First-principles data

Si40O70 model of amorphous SiOₓ with x = 1.75, reaction Si-Si + NH3 → Si-NH2 + H-Si of one molecule with one Si-Si bond, one typical bond, r = 2.32 Å, attacked Si with CN_O = 3 and CN_Si = 1, leaving Si with CN_O = 2 and CN_Si = 2, leaving-atom angles to the bond 106°/106°/117°
functional: r2SCAN+rVV10
remark: this method missed its lab check on reaction energies; the glass is a bond-switching model; other bonds change too
free energy of reaction (each gas at 1 bar, 25 °C): 0.66 eV
free energy of reaction (each gas at 1 bar, 400 °C): 1.32 eV
free energy of reaction (each gas at 1 bar, 900 °C): 2.16 eV

amorphous InGaZnO4, reaction In-O + HCl → In-Cl + H-O of one molecule with one In-O bond, at one 2.09 Å bond picked for a low transition state and for a low product, with the attacked In bonded to 5 O, and the leaving O to 1 Zn and 2 In at angles of 93° and 132° to the bond
functional: r2SCAN+rVV10
remark: this method missed its lab check on reaction energies; a learned potential made the glass; other bonds change too; the search is unsure in glasses with a metal; the molecule falls apart with no barrier; includes a lasting rearrangement of the glass
free energy of reaction (each gas at 1 bar, 25 °C): -0.01 eV
free energy of reaction (each gas at 1 bar, 400 °C): 0.59 eV
free energy of reaction (each gas at 1 bar, 900 °C): 1.36 eV

amorphous phase of GeSe2, reaction Ge-Se + H2S → Ge-SH + H-Se of one molecule with one Ge-Se bond, at one 2.39 Å bond picked as typical, with the attacked Ge bonded to 4 Se, and the leaving Se to 1 Se and 1 Ge at an angle of 102° to the bond
functional: r2SCAN+rVV10
remark: this method missed its lab check on reaction energies; a learned potential made the glass; includes a lasting rearrangement of the glass
free energy of reaction (each gas at 1 bar, 25 °C): 1.00 eV
free energy of reaction (each gas at 1 bar, 400 °C): 1.59 eV
free energy of reaction (each gas at 1 bar, 900 °C): 2.31 eV

amorphous phase of Ga2O3, reaction Ga-O + H2S → Ga-SH + H-O of one molecule with one Ga-O bond, for one representative 1.85 Å Ga–O bond, attacked Ga coordinated by 5 O, leaving O by 2 Ga, Ga–O–Ga angle 126°
functional: r2SCAN+rVV10
remark: this method missed its lab check on reaction energies; a learned potential made the glass; other bonds change too; the search is unsure in glasses with a metal; the attacked bond doesn't fully break
free energy of reaction (each gas at 1 bar, 25 °C): 1.35 eV
free energy of reaction (each gas at 1 bar, 400 °C): 2.05 eV
free energy of reaction (each gas at 1 bar, 900 °C): 2.96 eV